Computed values

Ti₂CCl₂ (R3̄m) / r²SCAN+rVV10 / magnetic moment 0.0 μB/atom
NdPmF₆ (P321) / DFT (r2SCAN) (remark: 4f moments left out) / magnetic moment 0.0 μB/atom